DFT results

Sr2CuO2F (space group R-3m) by PBEsol -> formation energy per atom -2.5 eV per atom
orthorhombic WAlO4 (space group Cmmm), (001) plane strained biaxially by +1% by PBEsol -> mean density of states in a window of roughly ±0.2 eV centred on EF 0.222 states/eV per atom, ΔE vs. the undeformed cell 3.132 meV/atom, mean in-plane normal stress in the tension-positive convention 4.979 GPa